First-principles data

At the HSE06 hybrid DFT level, a vanadium-on-hafnium substitution in tetragonal HfO2 (remark: this charge state isn't settled) shows a dNN(V–O) at q = +1 of 1.73 Å, a V off-site displacement, q = +1 of 0.00 Å, a dNN(V–O) at q = 0 of 1.82 Å, a V off-site displacement, q = 0 of 0.04 Å, a dNN(V–O) at q = -1 of 1.98 Å and a V off-site displacement, q = -1 of 0.02 Å. According to r²SCAN+rVV10, the etch step (*Ge)2(*GeH)Ge(OH) + HCl(g) → (*Ge)2(*GeH)GeCl + H2O(g) (HCl replacing OH) on OH/H-terminated Ge(100)-(2×1) (one of each per dimer, all OH on one side of the row) (at the Ge initially bonded to O at 1.80 Å and to Ge at 2.44, 2.45 and 2.52 Å, breaking its 1.80 Å bond, 1.28 nm² cell) (remark: a proton is already shared or passed in the adsorbed state) has a zero-point energy term in the adsorption energy of the pre-reaction complex of 0.13 eV. At the HSE06 on r²SCAN+rVV10 geometries level, a free-standing (001) slab of tetragonal (P42/nmc) ZrO2 with 6 cation layers (hkl in the 3.6 × 3.6 × 5.2 Å cell setting, 1 NH3/26 Å² adsorbed on each face) (remark: not checked against measurements; the film left that phase as it relaxed, and what it became depends on the search; the bare film is only metastable) shows an integral adsorption energy per NH3, starting from the uncovered film (negative for exothermic uptake) of -1.275 eV. At the r²SCAN on r²SCAN+rVV10 geometries level, an N atom (in C4H12N2Sn; bonded to 2 C and Sn; one of 2 alike) of the adsorbed product of the step O-H* + O-Sn(NMe2)3* → (O)2Sn(NMe2)2* + HNMe2 (earlier: Sn(NMe2)4 binds at O-H and loses NMe2 as HNMe2) on amorphous InGaZnO4 with 6.9 OH per nm² (coverage 0.86 per nm²) (remark: one small patch, and a learned potential made the glass; the surface is metastable, as it has a lower form; the product may have lower forms) shows a Bader effective charge of nitrogen in the ground state of -1.28 e, a Q_Bader of N (final state, incl. core-hole charge) of -1.18 e, an adsorbate's uptake of Bader electrons in response to core ionisation (overstates the charge transfer) of 0.20 and an initial-state ΔBE(N 1s) range across like atoms (max − min) of 0.27 eV. According to PBEsol ΔSCF on HSE06 geometries, a Zr atom (bonded to 1 H at 2.05 Å and 6 O at 2.05 to 2.42 Å; bonded to the added H; 1.4 Å into the orthorhombic Hf0.5Zr0.5O2 from the interface) at an O vacancy with added H (charge +1; 0.4 Å into the orthorhombic Hf0.5Zr0.5O2 from the interface) in a stack of orthorhombic Hf0.5Zr0.5O2(100) on amorphous SiO2 (remark: atoms' shifts narrowly missed their lab check; one small model of the interface; the alloy is an ordered stand-in; includes a wider rearrangement of the stack) has a Zr 3d BE shift vs. the same atom without the defect of 0.26 eV, a Zr 3d binding-energy shift excluding final-state screening, vs. the same atom with no defect of 0.38 eV and a final-state relaxation contribution to the Zr 3d BE shift vs. the same atom with no defect of -0.12 eV. At the HSE06 hybrid DFT level, a nearest-neighbor In_Ga–Fe_Ga pair in β-Ga2O3 in C2/m, no. 12 (charge 0, spin 5/2, on the Ga site with 6 O at a mean 2.00 Å and the Ga site with 6 O at a mean 2.00 Å, about C1 symmetry, nucleus: O with 3 Ga at 1.86 to 2.09 Å and 1 Fe at 2.07 Å, 2.07 Å from the atom with the most spin) shows a smallest-magnitude principal value of the ¹⁷O hyperfine tensor of -6.80 MHz, an oxygen-17 hyperfine interaction tensor eigenvalue with the middle absolute value of -7.03 MHz, a largest-magnitude principal value of the ¹⁷O hyperfine tensor of -15.8 MHz and a core spin-polarisation contribution to A_iso(¹⁷O) of 2.25 MHz. According to DD-PBE0 on HSE06 geometries, a nearest-neighbor Be_Si–B_C pair in 4H-SiC (4H polytype, charge 0, spin 1/2, on the hexagonal site of Si and the quasi-cubic site of C, about Cs symmetry, nucleus: Si with 3 C at 1.87 to 1.90 Å and 1 B at 1.96 Å, 1.96 Å from the atom with the most spin, mean of 2 alike) (remark: this charge is never the stable one; probably depends on the cell's size; the isotropic part lacks core polarization) has a Fermi-contact hyperfine coupling a for silicon-29 of 1.25 MHz and an axial component b of the ²⁹Si hyperfine tensor (A∥ = a + 2b) of -6.47 MHz. According to PBE0-D3(BJ)//ωB97X-D3(BJ), the reactant complex of the gas-phase ligand exchange Pt(CH3)2(cod) + AlI3 → Pt(CH3)(cod)I + Al(CH3)I2 (singlet; cod: 1,5-cyclooctadiene) (remark: not checked against measurements) has a relative enthalpy at 298 K (vs. separated reactants) of -93.8 kJ/mol. At the HSE06 on r²SCAN+rVV10 geometries level, an α-PbO2-type (TiO2)_16 cell with B occupying 1 and Ta occupying 1 of the Ti positions (energetically preferred among sampled configurations, mechanically free, P1 structure) (remark: not checked against measurements; the α-PbO2-type cell's phonons weren't tested) shows a theoretical energy band gap of 4.32 eV. According to ωB97X-D3(BJ), the post-abstraction complex for VCl4 + H → VCl3 + HCl (gas phase) (triplet state) has a molar entropy at 298 K and 1 bar referenced to the isolated reactants of -65.7 J/(mol K). At the r²SCAN+rVV10 level, the band of the antisymmetric Si-O stretch of O bonded to C and Si (mixed with the O-C stretch of CH3 bonded to O; one mode per cell) at the reacting site after the step O-H* + SiPh(OMe)3 → O-SiPh(OMe)2* + MeOH on Q³ α-cristobalite SiO2(101) surface (4.9 SiOH nm⁻²) (supercell cross-section 1.6 nm²) (remark: such values missed their lab check in r2SCAN+rVV10; the product may have lower forms) shows a ν̃_harm of 807 cm⁻¹. According to rev-vdW-DF2, the reaction Ti(N(CH3)2)2Cl2* → Ti(N(CH3)2)2Cl* + Cl* on Al-terminated Al3Ti(110) precovered with 2.9 CH3CH(CH2)CH3 per nm² (cell cross-section 1.4 nm^2) (remark: this method missed its lab check on clean surfaces' barriers; the barrier may be too high, as the path starts above the reactants' lowest state; the layer rearranges into a higher form than its reference, and a lower one may exist; the search may have missed a lower arrangement of the layer) has a transition-state level on the energy profile, with the gas-phase reactant as zero of -0.38 eV and a TS energy shift, covered minus clean surface, gas-referenced of 1.26 eV.